Computed values

Calculations on famatinite-type Cu<sub>3</sub>AsSe<sub>4</sub> with r²SCAN yield a lowest zone-center optical phonon frequency (negative if imaginary) of 62.05 cm⁻¹.
With r2SCAN+SOC, we obtain for Zr2BTe (P63/mmc) a V/N of 19.4 Å3/atom.